Computed values

[harmonic transition-state theory on optB88-vdW//rev-vdW-DF2] elementary step CH2NH* → CHNH* + H* on Si-terminated MoSi2(10-11) (hexagonal phase) (remark: the same calculation in rev-vdW-DF2 missed its lab check on barriers): log10 k_f(200 °C) in s⁻¹ = 2.8, log10 k_f(300 °C) in s⁻¹ = 4.6, log10 k_f(400 °C) in s⁻¹ = 5.9, log10 k_b (s⁻¹ per site, unit coverages) at 300 °C = 3.0, base-10 logarithm of the reactive sticking coefficient at 300 °C = 0.0
[harmonic transition-state theory on RPBE//rev-vdW-DF2] reaction Rh(acac)3* + H* → Rh(acac)2* + Hacac* on Rh(111) precovered with 5.1 H per nm², 1.57 nm² cell, Hacac: acetylacetone (enol), acac: acetylacetonate (remark: the barrier may be too low, as DFT didn't follow the whole path; DFT didn't follow the whole path; may be too fast, as any rise to the separated fragments isn't counted): log10 k_fwd (s⁻¹ per site, unit coverages) at 200 °C = -1.1, log10 k_fwd (s⁻¹ per site, unit coverages) at 300 °C = 1.5, log10 k_fwd (s⁻¹ per site, unit coverages) at 400 °C = 3.3
[harmonic transition-state theory on rev-vdW-DF2] Si2H6_ads → SiH3SiH2_ads + H_ads on silicon-terminated TiSi2(111) with the C54 structure (remark: this method missed its lab check on barriers): log10 k_f(200 °C) in s⁻¹ = 11.8, log10 k_f(300 °C) in s⁻¹ = 11.9, log10 k_f(400 °C) in s⁻¹ = 12.0, log10 k_b (s⁻¹ per site, unit coverages) at 300 °C = 9.4, base-10 logarithm of the reactive sticking coefficient at 300 °C = -0.1
[harmonic transition-state theory on optB88-vdW//rev-vdW-DF2] reaction Mo(NH2)Cp2* → Mo(NH2)(Cp)* + (Cp)* on Mo/N-terminated β-Mo2N(001) (remark: the same calculation in rev-vdW-DF2 missed its lab check on barriers): log10 k_f(200 °C) in s⁻¹ = 5.7, log10 k_f(300 °C) in s⁻¹ = 6.9, log10 k_f(400 °C) in s⁻¹ = 7.8, log10 k_b (s⁻¹ per site, unit coverages) at 300 °C = 0.5
[harmonic transition-state theory on r2SCAN+rVV10//rev-vdW-DF2] SiHF3(a) → SiF3(a) + H(a) on the Mo(111) facet (remark: the same calculation in rev-vdW-DF2 missed its lab check on barriers; it probably has a faster way to split; no saddle was found on the path): log10 k_f(200 °C) in s⁻¹ = 11.8, log10 k_f(300 °C) in s⁻¹ = 12.1, log10 k_f(400 °C) in s⁻¹ = 12.3, log10 k_b (s⁻¹ per site, unit coverages) at 300 °C = -6.5, base-10 logarithm of the reactive sticking coefficient at 300 °C = -0.1
[harmonic transition-state theory on r2SCAN+rVV10//rev-vdW-DF2] CH2N(a) → CH2(a) + N(a) on the Ni(111) facet (remark: the same calculation in rev-vdW-DF2 missed its lab check on barriers): log10 k_f(200 °C) in s⁻¹ = -2.8, log10 k_f(300 °C) in s⁻¹ = 0.0, log10 k_f(400 °C) in s⁻¹ = 1.9, log10 k_b (s⁻¹ per site, unit coverages) at 300 °C = 3.2
[harmonic transition-state theory on r2SCAN+rVV10//rev-vdW-DF2] the reaction Al(CH3CH(CH2)CH3)3Br* → Al(CH3CH(CH2)CH3)3* + Br* on Al/Sc-terminated Al3Sc(111) (remark: the same calculation in rev-vdW-DF2 missed its lab check on barriers; only an estimate, as no saddle converged): log10 k_f(200 °C) in s⁻¹ = 9.0, log10 k_f(300 °C) in s⁻¹ = 9.7, log10 k_f(400 °C) in s⁻¹ = 10.2, log10 k_b (s⁻¹ per site, unit coverages) at 300 °C = 6.2
[harmonic transition-state theory on r2SCAN+rVV10//rev-vdW-DF2] NO(a) → N(a) + O(a) dissociation step on the Ru(0001) facet (remark: the same calculation in rev-vdW-DF2 missed its lab check on barriers): log10 k_f(200 °C) in s⁻¹ = 3.9, log10 k_f(300 °C) in s⁻¹ = 5.5, log10 k_f(400 °C) in s⁻¹ = 6.6, log10 k_b (s⁻¹ per site, unit coverages) at 300 °C = -17.3